{"compound": "In3Lu5", "space_group": "P6_3/mcm, No. 193", "method": "PBE0", "formation enthalpy [eV per atom]": -0.45}